Calculated properties

BEEF-vdW predicts that LiLaP in P6_3/mmc, hexagonal has an atomic volume of 21.0 Å^3/atom.
r2SCAN gives Hf2Te in P4/nmm, tetragonal a ΔEf of -0.57 eV/atom.
r2SCAN predicts that UPt4Au in F-43m has an atomic volume of 17.9 Å^3/atom.
r2SCAN gives Ir3Ga2Ge5 in I4/mmm, tetragonal a mass density of 10.85 g/cm^3, a formation energy ΔEcp relative to the most competing phases of -52 meV atom⁻¹, a cohesive energy (E_coh) of 5.01 eV/atom and an electronic DOS g(EF) of 0.19 per eV per atom.
r2SCAN gives Al/Ge co-doped 4H-SiC (N_Al = 10^17.6 cm⁻³, N_Ge = 10^19.8 cm⁻³, T_growth = 1400 °C, anion share = 1) a log₁₀(p/cm⁻³) of 17.16 and a thermodynamic supersaturation of -0.155 eV.
r2SCAN predicts that CeFe2Si2 in I4/mmm, tetragonal has a ΔEf of -0.51 eV/atom.
r2SCAN gives the Nd4Ti3O12 (0001) surface in R-3, rhombohedral (remark: 4f levels left out) an ionization potential (IP) of 5.89 eV.
r2SCAN gives BaSc2Sn2 in I4/mmm, tetragonal a ΔEf of -0.69 eV/atom.
r2SCAN gives BeNiF6 in P-1, triclinic a mass density of 3.45 g/cm^3, a formation energy ΔEcp relative to the most competing phases of 20 meV atom⁻¹ and a cohesive energy (E_coh) of 3.99 eV/atom.
r2SCAN+rVV10 predicts that NaCaBiCl6 in P312 has a net magnetization of 0.00 μB per atom.
HSE06+D3 gives Cu2Al2SeS3 in Pm, monoclinic a computed Eg^dir of 2.91 eV and a mass density of 3.96 g/cm^3.
r2SCAN gives La2Rh3Si5 in Ibam an atomic volume of 17.5 Å^3/atom.